Calculations on an ordered monolayer of the phosphonic acid C6H6F9O3P (R-PO(OH)2 → RPO3H* + H*, R = 1H,1H,2H,2H-perfluorohexyl, H* on a surface anion) on bare anatase TiO2(101) (2.58 molecules per nm², 1 per cell) with BEEF-vdW on rev-vdW-DF2 geometries (remark: not checked against measurements) yield an energy change per molecule on reaction of the gas with the uncoated surface (negative if energy is released) of -2.13 eV.

With r2SCAN+rVV10 with HSE06 band edges, we obtain for the point defect Sc_Ge in α-germanium selenide (space group Pnma) (remark: this method missed its lab check) a highest thermodynamically stable charge state of 1 e and a lowest stable net charge of -1 e.

With rev-vdW-DF2, we obtain for In3 cluster adsorbed on monolayer MoSe2 (unreacted with the surface) (remark: the same calculation in r2SCAN+rVV10 missed its lab check) an energy of the heaped or upright form relative to the flat-lying form of 0.42 eV.

With r2SCAN+rVV10, we obtain for the reaction O-Si(SiCl3)Cl2* + iPrOH → O-Si(SiCl3)Cl(OiPr)* + HCl (co-reactant's ligand exchange; following O-H* + Si2Cl6 → O-Si(SiCl3)Cl2* + HCl; the grafted Si is bonded to one O of the surface; SiCl3 = trichlorosilyl) on α-cristobalite SiO2(101) with a single-silanol density of 4.9 nm⁻² (1.63 nm² cell) (remark: this method missed its lab check on barriers; a higher saddle may lie on the way) a reaction barrier with respect to the adsorbed initial state of 0.57 eV, a TS energy relative to isolated reactants of -0.34 eV and an E(TS) − E(adsorbed products) of 0.52 eV.

Calculations on a C atom (in C4O4W; bonded to O and W; one of 4 alike) of the adsorbed product of the step W(CO)5* → W(CO)4* + CO* (earlier: W(CO)6 dissociates at its bond to CO) on pristine platinum (111) substrate (coverage 0.94 per nm²) with r2SCAN on r2SCAN+rVV10 geometries (remark: the program warned about the relaxation's electronic state; the product may have lower forms) yield a Bader charge on C in the ground state of 0.87 e, a Bader charge on C in the core-hole state, including the charge of the hole of 0.22 e, a ΔN_Bader of the adsorbate (core-hole state minus ground state, overestimates charge transfer) of 0.87 and a highest minus lowest initial-state C 1s core-level shift (CLS) among like atoms of 0.31 eV.

Calculations on gaseous CuC9H19N2O in the saturated vapor over solid Cu2(C9H19N2O)2 (C9H19N2O has SMILES CCOC(=NC(C)C)[N-]C(C)C) (molecular crystal, space group P21/c, 2 formula units per primitive cell) with r2SCAN+rVV10//rev-vdW-DF2 (remark: the same calculation in rev-vdW-DF2 missed its lab check on differences between like compounds; melting and decomposition are ignored; a very soft mode may overstate the entropy and pressure) yield a vapour-phase mole fraction at the temperature where the vapour pressure reaches 1 Torr of 3.9e-22.

Calculations on V_O near an interface of Hf0.5Zr0.5O2/SiO2/Si(001) (2.2 Å into the amorphous SiO2 from interface 4, the lower (001) face of Si against SiO2, at a site bonded to 2 Si) with HISS (remark: one site in one model; one charge is only metastable; a nearby site is lower; a lower state of another sort isn't counted; the same calculation in HSE06 missed its lab check) yield a (+2/+1) charge transition level above the Si VBM of -0.59 eV.

With PBEsol, we obtain for the point defect Sb_Te in zinc telluride (charge -1) a Sb–Zn distance to the 4 nearest Zn neighbors of 2.54 angstrom and a k_stretch(Sb–Zn) for the 4 nearest Zn atoms of 6.0 eV/Å².